First-principles data

Within HSE06@PBE, HfSi2O6 (space group C2) is found to have a calculated smallest direct gap of 7.109 eV.
Within HSEsol, monoclinic Sb4 Se1 Te5 (space group Cm) is found to have a calculated smallest direct gap of 0.551 eV.
orthorhombic barium titanate ((010) plane strained biaxially by -1.5%) was studied in GGA-PBE, where its calculated smallest direct gap equals 2.861 eV. As measured, unstrained BaTiO3 (P4mm) has a smallest direct gap of 3.05 eV (298 K, optical absorption).
wurtzite copper(I) chloride (space group P6<sub>3</sub>mc) was studied in HSE06 hybrid DFT, where its calculated smallest direct gap equals 2.474 eV. Experimentally, CuCl (F-43m) has a band gap of 3.4 eV (direct).
Within GFN1-xTB (tight binding), orthorhombic Al1 B5 N3 P3 (space group Amm2) (remark: doubtful: the gap is so narrow that the bands may be crossed or inverted) is found to have a calculated smallest direct gap of 0.237 eV.
Within HSE06@PBE, tetragonal Hf1 O8 Si2 Sn1 (space group I-4m2) ((001) plane strained biaxially by -3.6%) is found to have a calculated smallest direct gap of 4.896 eV.
A sheet of PbCl2 (+1% uniaxial strain along a shortest lattice vector, other dimensions held) was studied in HSE06 hybrid DFT, where its calculated smallest direct gap equals 4.743 eV.
Within HSE06 hybrid DFT, orthorhombic O6 Pb1 Sr1 Zr2 (space group Pmm2) ((010) plane strained biaxially by -0.8%) is found to have a calculated smallest direct gap of 4.876 eV.